DFT results

bare Ru(0001), reaction Ru(EtCp)(dmpd) → C14H19Ru* + H* (by C-H scission; Ru(EtCp)(dmpd) = (2,4-dimethylpentadienyl)(ethylcyclopentadienyl)ruthenium) at a full inhibitor layer of acetic acid (bound by AcOH → C2H3O2* + ½ H2; 7.6 per nm²), less one molecule per cell,, 1.57 nm² cell / r²SCAN+rVV10 (remark: not checked against measurements) / saddle-point energy relative to the isolated reactants: 1.12 eV / activation energy E_a referenced to the adsorbed state: 1.70 eV / inhibitor-induced shift in transition-state energy (inhibited minus uninhibited surface, each at its best site): 2.77 eV
amorphous HfO2 with 6.7×10¹⁴ OH/cm², reaction [C2H3O2]* + Hf(MeCp)2Me2 → Me* + [C2H3O2]Hf(MeCp)2Me* (Hf(MeCp)2Me2 = dimethylbis(methylcyclopentadienyl)hafnium) at a full inhibitor layer of acetic acid (bound by AcOH + OH* → C2H3O2* + H2O; 6.7 per nm²), less one molecule per cell,, in-plane cell area 1.19 nm² / r²SCAN+rVV10 (remark: not checked against measurements; one patch of a glass that a learned potential made) / saddle-point energy relative to the isolated reactants: 0.87 eV / activation energy E_a referenced to the adsorbed state: 1.68 eV / reaction energy with the products still adsorbed, referenced to the separated reactants: 0.50 eV
bare Cu(111), reaction HfCl4 → HfCl3* + Cl* at a full inhibitor layer of (dimethylamino)dimethyl(octyl)silane (bound by SiMe2(nOct)(NMe2) → SiC12H28N* + ½ H2; 1.3 per nm²), 1.48 nm² cell / optB88-vdW//r²SCAN+rVV10 (remark: not checked against measurements; the inhibitors move aside, over an unknown barrier; the top may be a constrained point on the way into the layer) / saddle-point energy relative to the isolated reactants: 0.13 eV / inhibitor-induced shift in transition-state energy (inhibited minus uninhibited surface, each at its best site): 0.83 eV
a-WO3 surface (4.1 OH nm⁻²) representing the native oxide of tungsten, reaction HfCp(OMe)3 → Hf(C5H5)(OMe)2* + OMe* (HfCp(OMe)3 = (cyclopentadienyl)trimethoxohafnium), in-plane cell area 1.46 nm² / rev-vdW-DF2//r²SCAN+rVV10 (remark: r2SCAN+rVV10 missed its lab check on barriers; a lower path may exist; one patch of a glass that a learned potential made; other bonds change too) / saddle-point energy relative to the isolated reactants: -1.22 eV
hydroxylated anatase-phase TiO2 (001), terminal OH site density 4.7 per nm², reaction O-H* + TiCl4 → O-TiCl3* + HCl (first ligand exchange), in-plane supercell area 1.28 nm² / HSE06-D3(BJ)//r²SCAN+rVV10 (remark: r2SCAN+rVV10 missed its lab check on barriers; other bonds change too) / energy of the transition state above the separated reactants: -0.80 eV / reverse barrier from the adsorbed products: 0.07 eV
pristine (100) surface of TiN, reaction Ru(tmm)(CO)3 → Ru(tmm)(CO)2* + CO* (Ru(tmm)(CO)3 = tricarbonyl(trimethylenemethane)ruthenium) at a full inhibitor layer of benzotriazole (bound by benzotriazole → C6H4N3* + ½ H2; 5.0 per nm²), less one molecule per cell,, in-plane cell area 1.78 nm² / r²SCAN+rVV10 (remark: not checked against measurements; a higher saddle may lie on the way; from a constrained structure, not a true saddle) / saddle-point energy relative to the isolated reactants: 2.36 eV / activation energy E_a referenced to the adsorbed state: 2.81 eV / inhibitor-induced shift in transition-state energy (inhibited minus uninhibited surface, each at its best site): 3.13 eV
bare (110) face of tungsten, reaction SiH3(NiPr2) → SiH2(NiPr2)* + H* (SiH3(NiPr2) = (diisopropylamino)silane) at a full inhibitor layer of butanethiol (bound by BuSH → C4H9* + S* + ½ H2; 2.7 per nm²), in-plane cell area 1.48 nm² / r²SCAN+rVV10 (remark: not checked against measurements; a higher saddle may lie on the way; the inhibitors move aside, over an unknown barrier) / saddle-point energy relative to the isolated reactants: -1.40 eV / activation energy E_a referenced to the adsorbed state: 0.01 eV
amorphous Al2O3 with 7.2×10¹⁴ OH/cm², reaction O-H* + MoO2Cl2 → O-MoO2Cl* + HCl at a full inhibitor layer of phenol (bound by phenol + OH* → C6H5O* + H2O; 3.6 per nm²), less one molecule per cell,, in-plane cell area 1.11 nm² / rev-vdW-DF2//r²SCAN+rVV10 (remark: not checked against measurements; one patch of a glass that a learned potential made; the slab has a lower form) / saddle-point energy relative to the isolated reactants: 0.00 eV / activation energy E_a referenced to the adsorbed state: 1.04 eV / reaction energy with the products still adsorbed, referenced to the separated reactants: -0.38 eV / overall energy change of reaction from isolated reactants to isolated products: -0.03 eV